First-principles data

HSE06 on r2SCAN+rVV10 geometries predicts that the polar Pca2₁ phase of Hf0.5Zr0.5O2 with 12.5 cat.% Y and compensating vacancies on 3.12% of O sites (0 GPa, Hf14Zr14Y4O62 quasirandom supercell, single configuration) (remark: not checked against measurements) has a calculated VBM–CBM gap (counting any defect levels) of 5.31 eV.